First-principles data

r²SCAN with the coupling to phonons run on HfZrTc2 (space group Fm-3m) finished: electronic heat capacity coefficient γel (r2SCAN functional) = 10.30 mJ/(mol K²)
r²SCAN with the coupling to phonons run on Th2Pb (space group I4/mcm) finished: electronic heat capacity coefficient γel (r2SCAN functional) = 6.76 mJ/(mol K²)
r²SCAN with the coupling to phonons run on YScS2 (space group Fd-3m) finished: electronic heat capacity coefficient γel (r2SCAN functional) = 8.07 mJ/(mol K²)
r²SCAN with the coupling to phonons run on Nb2Se (space group P4/nmm) finished: electronic heat capacity coefficient γel (r2SCAN functional) = 8.55 mJ/(mol K²)